{"compound": "B1 F3", "space_group": "P2_12_12_1", "system": "gap: G0W0", "method": "the Bethe-Salpeter equation (on r²SCAN's bands)", "binding energy of the lowest singlet exciton by the Bethe-Salpeter equation [eV]": 4.199, "height of the first bright exciton above the lowest singlet [meV]": 1627, "separation of the lowest singlet from the first that isn't dark [meV]": 1602, "total oscillator strength of the first bright exciton [per nm³]": 0.20, "best-polarised oscillator strength of the first bright exciton [per nm³]": 0.6, "height of the lowest singlet exciton above the lowest triplet [meV]": 228.0}
{"compound": "β-B2O3", "space_group": "Cmc21", "system": "gap: G0W0", "method": "the Bethe-Salpeter equation (on r²SCAN's bands)", "binding energy of the lowest singlet exciton by the Bethe-Salpeter equation [eV]": 1.327, "separation of the lowest singlet from the first that isn't dark [meV]": 20, "height of the lowest singlet exciton above the lowest triplet [meV]": 316.8}